Task: estimate the r²SCAN+rVV10 result for Lu2O2(SeO3) (space group Cc).
Answer: heat of formation -2.75 eV atom⁻¹

Q: What does r²SCAN give for Pd6Au2B (space group P-3m1)?
A: The heat of formation is -0.21 eV atom⁻¹.

Q: What does r²SCAN+U give for MnKOF3 (space group No. 47)?
A: The heat of formation is -2.47 eV atom⁻¹.

Task: estimate the r²SCAN+U result for MnNaBr3 (space group No. 148).
Answer: heat of formation -1.47 eV atom⁻¹

Q: What does HSEsol give for wurtzite InSb (space group P63mc)?
A: The heat of formation is -0.19 eV atom⁻¹.
In the lab, InSb (cubic, F-43m) shows a formation enthalpy of -30.5 kJ/mol (298 K).

Q: What does r²SCAN give for Ti2CoS4 (space group No. 12)?
A: The heat of formation is -1.34 eV atom⁻¹.

Task: estimate the r²SCAN+U result for Fe2AsO8P (space group No. 5).
Answer: heat of formation -1.83 eV atom⁻¹

Task: estimate the r²SCAN result for SiO2 (space group No. 113).
Answer: heat of formation -2.99 eV atom⁻¹
When SiO2 (phase not stated) is measured, the formation enthalpy is -217.5 kcal/mol (298 K, rotating bomb calorimetry).

Task: estimate the r²SCAN result for PbS (space group P21/m).
Answer: heat of formation -0.54 eV atom⁻¹
When PbS (Fm-3m) is measured, the formation enthalpy is -98.32 kJ/mol (single crystal, 298.15 K).

Q: What does r²SCAN give for FeLiH2 (space group No. 123)?
A: The heat of formation is -0.01 eV atom⁻¹.

Task: estimate the PBE result for Al6PtTb2Si4 (space group No. 166).
Answer: heat of formation -0.52 eV atom⁻¹

Task: estimate the r²SCAN+U result for VRb2Cl4 (space group No. 139).
Answer: heat of formation -1.99 eV atom⁻¹

Q: What does r²SCAN+U+rVV10 give for FeCs3Cl4F2 (space group No. 123)?
A: The heat of formation is -2.21 eV atom⁻¹.

Q: What does PBE give for Ga2Rh2Ge (space group No. 116)?
A: The heat of formation is -0.54 eV atom⁻¹.

Q: What does r²SCAN give for CrO2 (space group C2/m)?
A: The heat of formation is -2.15 eV atom⁻¹.
Experimentally, CrO2 (P42/mnm) has a formation enthalpy of -582.8 kJ/mol (298 K).

Task: estimate the r²SCAN+rVV10 result for KRuO4 (space group I41/a).
Answer: heat of formation -1.24 eV atom⁻¹